Computed values

With PBE0-D3(BJ), we obtain for gaseous SbCl2(NMe2) a smallest Sb-Cl interatomic distance, central atom to ligand of 2.347 Å, an upper end of the range of central Sb to ligand Cl distances of 2.375 Å, a Sb-N bond length (central atom to ligand) of 1.989 Å, an IAO charge on the central Sb of 1.09 e and a central-atom Sb charge from Bader charge analysis of 1.61 e. Calculations on the initial uptake of tetrakis(dimethylamido)hafnium with no inhibitor on bare W(110) versus amorphous Si3N4 with 4.3 F and 4.3 NH per nm² (gas-phase precursor at a pressure of 10 Pa) with transition-state theory on optB88-vdW//r²SCAN+rVV10 (no better than guessing on published processes) (remark: r2SCAN+rVV10 missed its lab check on sticking probabilities; first steps on ideal surfaces, not a film's selectivity; one patch of a glass that a learned potential made; the limits are for a further step that takes 1 s or no time; the slab has a lower form; this approach missed its lab check on selectivity; uptake on W(110) may be too high) yield a lower limit of log10 of the uptake rate on W(110) over that on fluorinated Si3N4 (250 °C) of 0.1, a lower limit of log10 of the uptake rate on W(110) over that on fluorinated Si3N4 (350 °C) of 1.1, a upper limit of log10 of the uptake rate on W(110) over that on fluorinated Si3N4 (250 °C) of 1.9 and a upper limit of log10 of the uptake rate on W(110) over that on fluorinated Si3N4 (350 °C) of 3.2. Calculations on *Ti(NH)Cl → *Ti(NH) + *Cl on the N/Ti-terminated TiN(100) facet with rev-vdW-DF2 (remark: this method puts whole depositions too far uphill) yield a reaction energy with each species adsorbed separately of 1.45 eV. Calculations on an O vacancy in amorphous In-Ga-Zn oxide (In:Ga:Zn = 10:1:1) (177-atom sample no. 4, Fermi level at the conduction band minimum, against ½O2) with DD-PBE0 (remark: a learned potential made the glass; not checked against measurements) yield a ΔE_f of the most stable configuration among the sites, q = +2 of 1.69 eV and a ΔE_f of the most stable configuration among the sites, q = 0 of 2.41 eV. Calculations on the recoil ejection of O from the surface of fluorinated monoclinic ZrO2(001), with 7.5 bridging F per nm² (individual trajectory of oxygen recoiling perpendicularly outward from 0.22 Å below the slab's highest atom, initial kinetic energy 10.43 eV, 2 O–Zr bonds to the surface, 0 K, 1.07 nm² cell) with r²SCAN molecular dynamics yield a perpendicular kinetic energy E_⊥ of O at 4.94 fs of 8.61 eV, a perpendicular kinetic energy E_⊥ of O at 10.75 fs of 5.32 eV, a perpendicular kinetic energy E_⊥ of O at 16.94 fs of 3.45 eV, a perpendicular kinetic energy E_⊥ of O at 25.94 fs of 2.32 eV, a perpendicular kinetic energy E_⊥ of O at 36.87 fs of 1.53 eV and a perpendicular kinetic energy E_⊥ of O at 49.99 fs of 1.07 eV. Calculations on H interstitial defect in amorphous InGaZnO4, cooling rate = 3 K/ps with r²SCAN (remark: a learned potential made the glass; not checked against measurements; the RPA puts such levels lower in energy) yield a width (standard deviation) of the distribution of (+1/-1) transition levels over sites (charge -1 limited to the hydride form) of 0.16 eV. With B3LYP-D4/C-PCM, we obtain for the aqueous cleavage of the W-O bond of WO2(OH)-OWO2OH (a cluster model of WO3) by HBr (3 further explicit waters, etchant at 1 mol/L, its parts already together, a path on which the metal first binds the new group) (remark: this method missed its lab check; the metal has fewer neighbors than in many solids, so may react far more easily than its film; the metal may hold too few waters; ωB97M-V's barriers on metals are below measured ones; forms with a further bridge, which can be much lower, were left out) an increase in Gibbs energy at 25 °C across the pair of points setting the barrier in ωB97M-V of 59.1 kJ/mol. Calculations on the initial uptake of SiH3(NSi2H6) with no inhibitor on Si(100)-(2×1), with one H on each dimer atom versus amorphous SiO2 with 4.1 OH per nm² (precursor at 10 Pa) with transition-state theory on ωB97M-V//r²SCAN+rVV10 (no better than guessing on published processes) (remark: r2SCAN+rVV10 missed its lab check on sticking probabilities; first steps on ideal surfaces, not a film's selectivity; one patch of a glass that a learned potential made; the slab has a lower form; this approach missed its lab check on selectivity) yield a log10 of the ratio of the uptake rate on H-terminated Si to that on SiO2 at 150 °C of -15.2, a log10 of the ratio of the uptake rate on H-terminated Si to that on SiO2 at 250 °C of -12.3 and a log10 of the ratio of the uptake rate on H-terminated Si to that on SiO2 at 350 °C of -10.3. Calculations on O at an interstitial site in amorphous In-Ga oxide (In:Ga = 1:2 at. ratio) (site of a peroxide dumbbell at defect charge 0, one O lying 1.93 Å from Ga and 2.58 Å from In, its partner 2.09 and 2.22 Å from two In atoms, Fermi level at E_C, half of one O2 molecule as reference) with HSE06 (relaxed in HSE06) (remark: a learned potential made the glass; not checked against measurements, and a related check on crystals missed; one site in one model) yield an energy required to form the defect in charge state 0 of 0.77 eV, an energy required to form the defect in charge state -1 of 0.21 eV and an energy required to form the defect in charge state -2 of -1.32 eV. With r²SCAN+rVV10, we obtain for wurtzite AlN co-doped with Zn (16.7% of cation sites) and Si (16.7% of cation sites) ((0001) growth plane, -2% biaxial strain, disorder represented by a single quasi-random Al32Zn8Si8N48 supercell) a mean Z* of Al normal to the c axis of 2.58 e, an average Born effective charge of Al, ∥ c of 2.72 e, a mean Z* of Zn normal to the c axis of 1.73 e, an average Born effective charge of Zn, ∥ c of 1.89 e, a mean Z* of Si normal to the c axis of 3.13 e and an average Born effective charge of Si, ∥ c of 3.23 e. With PBEsol, we obtain for the band of the symmetric Si-H stretch of SiH3 bonded to Si (2 modes per cell) at the reacting site after the step Si2H6(g) → SiH3* + SiH3* (at the two atoms of one dimer (bare Si and bare Si)) on Si0.5Ge0.5(001)(2×1) with chemisorbed H on all spectator sites (cell covering 2.5 square nanometres) (remark: not checked against measurements; the product may have lower forms) an infrared intensity per cell for polarization perpendicular to the surface of 30 km/mol. With r²SCAN, we obtain for orthorhombic HfPdSi (Pnma) (structure optimized with r2SCAN, axes chosen so that c > a > b) (remark: its Fermi surface is small, so slight doping could change this greatly) an areal ballistic conductance for transport normal to the (111) plane of 0.0503 ×10¹⁵ S/m². With RPBE, we obtain for N at the Cu/β-Si3N4 coincidence phase boundary, (111) plane of Cu against (0001) plane of β-Si3N4 (interfacial solute density of one atom per 0.50 nm², 9:1 surface cells in coincidence at 0°, Si3N4 side strained by -0.3% and -0.3%) (remark: not checked against measurements; an idealized interface, with no sites tried inside the Si3N4) a minimum segregation energy over all sites, relative to an interstitial site in bulk Cu (negative if bound) of -1.77 eV. With ωB97M-V//ωB97X-D3(BJ), we obtain for the gas-phase ion-pair formation e⁻ + Pb(OH)3 → Pb(OH)2⁺ + OH⁻ + e⁻ (remark: not checked against measurements) a minimum energy thermochemically required for the reaction at 0 K of 8.68 eV. With HSE06//r²SCAN+rVV10, we obtain for Cl-exchanged β-Si3N4(0001) (initially 6.0 OH and 6.0 NH per nm², 6.0 OH per nm² replaced by Cl) (simulation cell with a 1.50 nm² cross-section parallel to the surface) (remark: the starting surface has a lower form) an E_HOMO of the slab's top half (vs. vacuum level) of -7.08 eV and a conduction band edge of the slab's upper half on the absolute (vacuum) scale of -1.00 eV. Calculations on one Ag atom on free-standing monolayer 1T-TiS2 with two S vacancies, one in each face and as close as they can be (at the transition state for passing through) with r²SCAN+rVV10 yield a distance of the atom from the monolayer mid-plane of 0.00 Å, a Q_B(Ag) of 0.24 e, a shortest Ag-S distance of 2.49 Å, a shortest Ag-Ti distance of 2.61 Å and an energy cost of deforming the sheet of 0.98 eV. With RPBE, we obtain for cubic tantalum metal (Im-3m) ([111] tensile deformation with full transverse and shear relaxation) a true stress in tension at 10% strain of 11.8 GPa, a true stress in tension at 12.5% strain of 13.4 GPa, a true stress in tension at 15% strain of 15.7 GPa, a true stress in tension at 17.5% strain of 18.0 GPa and a true stress in tension at 20% strain of 20.1 GPa. With rev-vdW-DF2//r²SCAN+rVV10, we obtain for tetrakis(dimethylamido)hafnium adsorbed on a full inhibitor layer of hexamethyldisilazane (bound by SiMe3(NHSiMe3) → Si2C6H18N* + ½ H2; 2.0 per nm²) on clean W(110) surface (cell footprint 1.48 nm²) (remark: not checked against measurements) an adsorption energy for molecular (undissociated) adsorption, negative if favourable of -0.55 eV. Calculations on an inhibitor layer of hexamethyldisilazane (bound by SiMe3(NHSiMe3) + H* → SiC3H9* + SiC3H11N) on amorphous SiO2 with 4.1 OH per nm² (1.45 nm² cell, 0.7 molecules per nm²) with r²SCAN+rVV10 (remark: one patch of a glass that a learned potential made; the slab has a lower form) yield a highest occupied level of the slab relative to vacuum of -7.61 eV and a slab CBM vs. vacuum of -1.83 eV. Calculations on BuSH adsorbed on Mo(110), with half a layer of O in threefold hollows (2×1) (non-dissociative adsorption, θ = 0.89 nm⁻²) with rev-vdW-DF2 (remark: not checked against measurements; at best metastable, as a reacted form is lower in r2SCAN+rVV10) yield an E_ad (negative values indicate attraction to the surface) of -1.30 eV. With r²SCAN+rVV10, we obtain for polar orthorhombic (Pca21) Hf0.5Zr0.5O2 with Y on 6.25% of the cation sites and compensating vacancies on 1.56% of the O sites ((001) film at -2% biaxial strain, one quasi-random Hf15Zr15Y2O63 cell) an average Born effective charge of Y of 4.00 e, an average Born effective charge of Hf of 5.22 e, an average Born effective charge of Zr of 5.30 e and an average Born effective charge of O of -2.63 e. Calculations on the band of the Si-Cl stretch of Cl bonded to Si (mixed with the motion of the slab's own bonds; the lower in wavenumber of 2 such; 7 modes per cell) on Si(100)-(2×1), with one Cl on each dimer atom (1.2 nm² cell) with rev-vdW-DF2 yield an intensity-weighted mean harmonic frequency of 528 1/cm. Calculations on the aqueous conversion of [Ag(C2H4NO2)(H2O)3] (distorted seesaw, singlet, ligand bound by 1 amine N) to [Ag(C2H4NO2)(H2O)] (T-shaped, singlet, ligand bound by 1 amine N and 1 carboxyl O) (balanced by liquid water; ligand, in any protonation state: glycinate) with ωB97M-V/SMD//B3LYP-D4 with no outer waters (remark: not checked against measurements) yield a change in standard Gibbs free energy at 25 °C of -14.4 kJ/mol. Calculations on gaseous Fe(CO)4(NCMe)⁻ (doublet, in loosely held pieces, anion of: (acetonitrile)tetracarbonyliron) with ωB97X-D3(BJ) yield a Hirshfeld charge on Fe of -0.15 e and a Fe Hirshfeld spin population of 0.82.